sX-LDA gives HgCd2Se3 (P3m1) a calculated energy gap of 0.62 eV. DFT (LDA) gives B2Se2ClF (Amm2) a calculated energy gap of 1.86 eV.